{"formula": "diamond cubic silicon", "sg": "Fd-3m", "case": "fluorine at an interstitial site complexed with gold at a substitutional site, charge -1, spin 1/2, about Cs symmetry, nucleus: Si with 3 Si at 2.31 to 2.33 Å and 1 Au at 2.34 Å, 4.03 Å from the atom with the most spin, mean of 2 alike", "xc": "r2SCAN on HSE06 geometries", "remark": "sensitive to the k-mesh; the isotropic part lacks core polarization", "isotropic HFCC of ²⁹Si [MHz]": -4.79, "²⁹Si dipolar hyperfine coupling T (A∥ = a_iso + 2T) [MHz]": -5.96}